compound & space group & system & method & remark & K0 [GPa] \\
\hline
IrRh6Cd & #123 & - & DFT-PBEsol & - & 259 \\
AgGaSO & #1 & ordered, space group P1, 60% unlike pairs & SevenNet-0 (machine-learned potential) & - & 53 \\
Pt7Co & #225 & - & PET-OMat-S (machine-learned potential) & - & 222 \\
Co2CuSn & #225 & - & SevenNet-0 (machine-learned potential) & - & 177 \\
Ti3Ir2PdZnIn2 & #38 & - & MACE-MPA-0 (machine-learned potential) & - & 139 \\
WPdNi6 & #123 & - & EAM (force field) & - & 181 \\
CoAu6In2 & #12 & - & SevenNet-l3i5 (machine-learned potential) & doubtful: it relaxed to a cell whose proportions differ from the given one's by over 8% & 108 \\
Ni2Cu4Al & #160 & - & EAM (force field) & - & 98 \\
Ti3Si & #225 & - & DFT-r2SCAN & - & 135 \\
FePtCo14 & #38 & - & PET-OMat-S (machine-learned potential) & - & 142 \\
Ba2In6Cd & #164 & - & DFT-PBEsol & - & 40 \\
NaLiV2S4 & #164 & - & PET-OMAD-S (machine-learned potential) & - & 83 \\